DFT results

According to r²SCAN, monoclinic KSrPd₂Ge₂ in P2₁ has a volume of 25 Å³ per atom. According to r²SCAN, CaLaW4Si4C2 in Cmmm (no spin) has a density of 9.02 g/cm³, a cohesive energy of 6.32 eV/atom and a states at Fermi level of 0.40 per eV per atom. At the HSEsol level, tetragonal Na₄SI₂ in I4/mmm shows a computed least direct gap of 3.49 eV and a density of 2.88 g/cm³. At the r2SCAN+U level, triclinic manganese(II) fluoride (MnF₂) in P1̄ shows a density of 3.87 g/cm³. In experiments on MnF2 (tetragonal, P42/mnm), the density is 3980 kg/m³ (298 K). At the G0W0@HSE06 level, trigonal K₃Sn₂HO₃ in P3̄m1 (start: HSE06) shows a least direct gap by G0W0 from HSE06 of 3.82 eV and an excess of the least direct gap over the band gap by G0W0 from HSE06 of 0.14 eV. According to a constant relaxation time in r2SCAN with spin-orbit coupling, RbZnAs in P63/mmc (temperature: 300, doping: 20) has a Seebeck coefficient with 10²⁰ electrons per cm³ at 300 K from the bands alone of -46 μV/K and a Seebeck coefficient with 10²⁰ holes per cm³ at 300 K from the bands alone of 96 μV/K. At the r2SCAN+rVV10 level, monoclinic Co₂(SO₄)(OH)₄·H₂O in C2/c shows a formation energy of -1.2 eV per atom. At the r²SCAN level, tetragonal TlAgCu₂F₆ in P4/nbm shows a net magnetic moment of 0.0 μB per atom. At the r2SCAN fit to orders level, orthorhombic MnFe₂Se₄ in I222 (transition: Néel) shows a mean-field Néel temperature by the fit to orders of 2055 K and a Curie-Weiss temperature by the fit to orders of -1410 K. According to r²SCAN, tetragonal NbMo₂Rh in P4₂/mmc has a density of 10.20 g/cm³, a cohesive energy of 5.86 eV/atom and a states at Fermi level of 1.37 per eV per atom. According to r²SCAN, tetragonal Li₃Fe₁₃Co₄ in I4/mcm has a formation energy of 0.2 eV per atom. According to r²SCAN, tetragonal Li₂Gd₂InSn in P4̄m2 has a volume of 25 Å³ per atom.